Computed values

formula & case & theory & remark & initial-state Zn 1s binding-energy shift (relative to its element's mean in the defect-free film) [eV] & initial-state Zn 1s binding-energy shift (relative to the same atom without the defect) [eV] \\
\hline
amorphous InGaZnO$_{4}$ generated with a cooling rate of 3 K/ps & Zn atom (bonded to 4 O; 3.24 Å from the defect) at interstitial H (charge +1; as a hydroxyl; nearest metals Ga at 2.3 Å, Ga at 2.7 Å, In at 2.8 Å, Zn at 2.9 Å and In at 3.0 Å) & r2SCAN & not checked against measurements; a learned potential made the glass; includes a lasting rearrangement of the glass; without the cell's charged background, about 0.2 eV higher per unit of positive charge; with the core hole its sign may differ & 0.00 & -0.05 \\